trigonal Mg2HgSe2Te (space group P3m1, no. 156) / r2SCAN+D3(BJ) / conduction-band effective mass: 0.12 m0
monoclinic AgS2 (space group Cc, no. 9), Te at the S position (Te_S) (site 4 of 4), 1 out of 24 / GAM (remark: doubtful: it includes the strain energy of another functional's geometry) / substitutional energy: 0.50 eV
rhombohedral BiSbSeTe2 (space group R-3m, no. 166), isolated sheet, layer count 1 / rev-vdW-DF2 (remark: doubtful) / EA: 4.61 eV
tetragonal MnSe (manganese monoselenide) (space group P4/nmm, no. 129), Bi at the Se position (Bi_Se), 1 out of 16 / HSE06 / calculated widest gap in the density of states around E_F: 1.385 eV / calculated gap between the highest occupied and lowest unoccupied levels: 0.000 eV; vs lab value: undoped MnSe (NaCl type, Fm-3m): band gap = 2.5 eV